Computed values

LAK on r²SCAN geometries predicts that an H atom (of a hydroxyl; nearest O at 1.019 and 1.59 Å; its O has Ga at 1.83 Å (which has 4 O), Ga at 1.93 Å (5 O)) at interstitial H (charge -1; as a hydroxyl; nearest metals Ga at 2.2 Å, Ga at 2.7 Å, Ga at 3.0 Å, Ga at 3.2 Å and Ga at 3.3 Å) in am-Ga2O3 (remark: such values missed their lab check, which had only other elements; a learned potential made the glass; metals trap two of the electrons, and in HSE06 such forms are almost never as stable as charge +1; includes a lasting rearrangement of the glass) has a ²H quadrupole coupling C_Q (eQV_zz/h) of 0.162 MHz and an asymmetry ηQ of the quadrupole coupling tensor of 0.11.
r2SCAN meta-GGA gives an H atom (of a hydroxyl; nearest O at 0.973 and 1.94 Å; its O has Ga at 1.91 Å (which has 5 O), In at 2.18 Å (5 O)) at interstitial H (charge -1; as a hydroxyl; nearest metals Ga at 2.4 Å, In at 2.8 Å, In at 2.8 Å, Ga at 2.9 Å and Zn at 2.9 Å) in low-density a-InGaZnO4 (ρ = 5.53 g/cm³) (remark: such values missed their lab check, which had only other elements; a learned potential made the glass; it may ionize in a larger cell; metals trap two of the electrons, and in HSE06 such forms are almost never as stable as charge +1; includes a lasting rearrangement of the glass) a ²H quadrupole coupling C_Q (eQV_zz/h) of 0.271 MHz and an asymmetry ηQ of the quadrupole coupling tensor of 0.04.
r2SCAN meta-GGA gives an H atom (of a hydroxyl; nearest O at 1.007 and 1.61 Å; its O has Ga at 1.85 Å (which has 4 O), In at 2.16 Å (4 O)) at an O vacancy holding two H (charge +2; as one H on metal and a hydroxyl; the missing O was bonded to 2 In, 1 Ga and 1 Zn; nearest metals In at 1.6 Å, Ga at 2.4 Å, In at 2.5 Å, Zn at 2.8 Å and In at 3.7 Å) in In-Ga-Zn oxide (amorphous, 4:1:1 metal atomic ratio) (remark: such values missed their lab check, which had only other elements; a learned potential made the glass) a ²H quadrupole coupling C_Q (eQV_zz/h) of 0.179 MHz and an asymmetry ηQ of the quadrupole coupling tensor of 0.14.
r2SCAN meta-GGA predicts that an H atom (of a hydroxyl; nearest O at 0.969 and 2.43 Å; its O has In at 2.13 Å (which has 5 O), In at 2.27 Å (6 O)) at interstitial H (charge -1; as a hydroxyl; nearest metals In at 2.6 Å, In at 2.7 Å, Zn at 2.8 Å, Ga at 2.8 Å and Zn at 3.2 Å) in In-Ga-Zn oxide (amorphous, 2:1:1 metal atomic ratio) (remark: such values missed their lab check, which had only other elements; a learned potential made the glass; it may ionize in a larger cell; metals trap two of the electrons, and in HSE06 such forms are almost never as stable as charge +1) has a ²H quadrupole coupling C_Q (eQV_zz/h) of 0.295 MHz and an asymmetry ηQ of the quadrupole coupling tensor of 0.07.
r2SCAN meta-GGA gives an H atom (neighbours Zn at 1.71 Å (which has 3 O), In at 1.79 Å (3 O); nearest O at 2.80 and 3.07 Å) at an O vacancy holding one H (charge +1; as H on metal; the missing O was bonded to 1 In and 2 Zn; nearest metals In at 1.8 Å, Zn at 2.1 Å, Zn at 2.7 Å, In at 3.6 Å and In at 3.6 Å) in indium zinc oxide (amorphous, 5 In per 1 Zn) (remark: such values missed their lab check, which had only other elements; a learned potential made the glass) a ²H quadrupole coupling C_Q (eQV_zz/h) of 0.078 MHz and an asymmetry ηQ of the quadrupole coupling tensor of 0.14.
LAK on r²SCAN geometries predicts that an H atom (of a hydroxyl; nearest O at 1.004 and 1.72 Å; its O has Ga at 1.92 Å (which has 4 O), Zn at 2.09 Å (4 O), Zn at 2.14 Å (4 O)) at interstitial H (charge +1; as a hydroxyl; nearest metals Ga at 2.5 Å, Zn at 2.5 Å, Zn at 2.5 Å, Zn at 2.6 Å and Zn at 2.9 Å) in amorphous In-Ga-Zn oxide (In:Ga:Zn = 1:1:4) (remark: such values missed their lab check, which had only other elements; a learned potential made the glass) has a ²H quadrupole coupling C_Q (eQV_zz/h) of 0.185 MHz and an asymmetry ηQ of the quadrupole coupling tensor of 0.02.
r2SCAN meta-GGA gives an H atom (neighbours Ga at 1.72 Å (which has 3 O), Zn at 1.77 Å (3 O); nearest O at 2.84 and 2.98 Å) at an O vacancy holding one H (charge +1; as H on metal; the missing O was bonded to 2 Ga and 1 Zn; nearest metals Ga at 1.9 Å, Zn at 1.9 Å, Ga at 2.4 Å, Ga at 3.7 Å and Zn at 3.9 Å) in In-Ga-Zn oxide (amorphous, 1:3:2 metal atomic ratio) (remark: such values missed their lab check, which had only other elements; a learned potential made the glass) a ²H quadrupole coupling C_Q (eQV_zz/h) of 0.062 MHz and an asymmetry ηQ of the quadrupole coupling tensor of 0.33.
HSE06 on r²SCAN geometries gives an H atom (neighbours In at 1.74 Å (which has 4 O); nearest O at 2.67 and 2.82 Å) at an O vacancy holding one H (charge -1; as H on metal; the missing O was bonded to 3 In; nearest metals In at 2.1 Å, In at 2.1 Å, In at 2.2 Å, Ga at 3.3 Å and In at 3.3 Å) in In-Ga-Zn oxide (amorphous, 2:1:2 metal atomic ratio) (remark: such values missed their lab check, which had only other elements; a learned potential made the glass; metals trap two of the electrons, and in HSE06 such forms are almost never as stable as charge +1) a ²H quadrupole coupling C_Q (eQV_zz/h) of 0.061 MHz and an asymmetry ηQ of the quadrupole coupling tensor of 0.06.
r2SCAN meta-GGA gives an H atom (of a hydroxyl; nearest O at 1.007 and 1.60 Å; its O has In at 2.20 Å (which has 4 O), In at 2.24 Å (6 O), In at 2.27 Å (5 O)) at interstitial H (charge -1; as a hydroxyl; nearest metals Zn at 2.3 Å, In at 2.5 Å, In at 2.6 Å, In at 2.8 Å and In at 2.8 Å) in indium zinc oxide (amorphous, 1 In per 1 Zn) (remark: such values missed their lab check, which had only other elements; a learned potential made the glass; metals trap two of the electrons, and in HSE06 such forms are almost never as stable as charge +1; includes a lasting rearrangement of the glass) a ²H quadrupole coupling C_Q (eQV_zz/h) of 0.174 MHz and an asymmetry ηQ of the quadrupole coupling tensor of 0.07.
r2SCAN meta-GGA gives an H atom (neighbours Zn at 1.59 Å (which has 3 O), Ga at 1.79 Å (4 O); nearest O at 2.53 and 2.55 Å) at interstitial H (charge -1; as H on metal; nearest metals Zn at 1.6 Å, Ga at 1.8 Å, In at 3.1 Å, Ga at 3.2 Å and Ga at 3.2 Å) in In-Ga-Zn oxide (amorphous, 1:2:1 metal atomic ratio) (remark: such values missed their lab check, which had only other elements; a learned potential made the glass; usually not the lowest form at this charge) a ²H quadrupole coupling C_Q (eQV_zz/h) of 0.070 MHz and an asymmetry ηQ of the quadrupole coupling tensor of 0.39.
HSE06 on r²SCAN geometries gives an H atom (neighbours Zn at 1.57 Å (which has 3 O), In at 2.14 Å (5 O); nearest O at 2.51 and 2.57 Å) at interstitial H (charge -1; as H on metal; nearest metals Zn at 1.6 Å, In at 2.1 Å, In at 2.9 Å, In at 3.0 Å and In at 3.1 Å) in amorphous In-Ga-Zn oxide (In:Ga:Zn = 4:2:3) (remark: such values missed their lab check, which had only other elements; a learned potential made the glass; usually not the lowest form at this charge) a ²H quadrupole coupling C_Q (eQV_zz/h) of 0.069 MHz and an asymmetry ηQ of the quadrupole coupling tensor of 0.30.
r2SCAN meta-GGA gives an H atom (neighbours In at 1.71 Å (which has 3 O), In at 2.25 Å (5 O), In at 2.45 Å (5 O); nearest O at 2.37 and 2.60 Å) at an O vacancy holding one H (charge +1; as H on metal; the missing O was bonded to 4 In; nearest metals In at 1.9 Å, In at 2.3 Å, In at 2.3 Å, In at 2.4 Å and In at 3.8 Å) in In-Ga-Zn oxide (amorphous, 5:1:6 metal atomic ratio) (remark: such values missed their lab check, which had only other elements; a learned potential made the glass) a ²H quadrupole coupling C_Q (eQV_zz/h) of 0.064 MHz and an asymmetry ηQ of the quadrupole coupling tensor of 0.16.
LAK on r²SCAN geometries predicts that an H atom (neighbours In at 1.80 Å (which has 4 O), In at 2.25 Å (5 O); nearest O at 2.59 and 2.62 Å) at an O vacancy holding two H (charge +2; as one H on metal and a hydroxyl; the missing O was bonded to 4 In; nearest metals In at 2.0 Å, In at 2.3 Å, In at 2.4 Å, In at 3.0 Å and In at 3.7 Å) in am-In2O3 (remark: such values missed their lab check, which had only other elements; a learned potential made the glass) has a ²H quadrupole coupling C_Q (eQV_zz/h) of 0.044 MHz and an asymmetry ηQ of the quadrupole coupling tensor of 0.29.
HSE06 on r²SCAN geometries predicts that an H atom (neighbours Ga at 1.60 Å (which has 4 O), Ga at 1.66 Å (4 O); nearest O at 2.27 and 2.30 Å) at interstitial H (charge -1; as H on metal; nearest metals Ga at 1.6 Å, Ga at 1.7 Å, Ga at 2.9 Å, Ga at 3.1 Å and Ga at 3.2 Å) in In-Ga-Zn oxide (amorphous, 1:4:1 metal atomic ratio) (remark: such values missed their lab check, which had only other elements; a learned potential made the glass; usually not the lowest form at this charge) has a ²H quadrupole coupling C_Q (eQV_zz/h) of 0.105 MHz and an asymmetry ηQ of the quadrupole coupling tensor of 0.19.
r2SCAN meta-GGA gives an H atom (of a hydroxyl; nearest O at 0.978 and 1.74 Å; its O has Ga at 1.92 Å (which has 5 O), In at 2.27 Å (6 O)) at interstitial H (charge -1; as a hydroxyl; nearest metals Ga at 2.3 Å, Ga at 2.6 Å, Ga at 2.7 Å, In at 2.8 Å and Ga at 3.1 Å) in indium gallium oxide (amorphous, 1 In per 2 Ga) (remark: such values missed their lab check, which had only other elements; a learned potential made the glass; metals trap two of the electrons, and in HSE06 such forms are almost never as stable as charge +1; includes a lasting rearrangement of the glass) a ²H quadrupole coupling C_Q (eQV_zz/h) of 0.246 MHz and an asymmetry ηQ of the quadrupole coupling tensor of 0.10.
r2SCAN meta-GGA predicts that an H atom (neighbours Ga at 1.59 Å (which has 3 O), Zn at 1.94 Å (4 O); nearest O at 2.63 and 2.74 Å; H at 2.24 Å) at an O vacancy holding two H (charge 0; as two H on metals; the missing O was bonded to 2 In, 1 Ga and 1 Zn; nearest metals Zn at 1.9 Å, Ga at 2.1 Å, In at 2.5 Å, In at 3.1 Å and In at 3.6 Å) in amorphous In-Ga-Zn oxide (In:Ga:Zn = 3:2:1) (remark: such values missed their lab check, which had only other elements; a learned potential made the glass) has a ²H quadrupole coupling C_Q (eQV_zz/h) of 0.078 MHz and an asymmetry ηQ of the quadrupole coupling tensor of 0.12.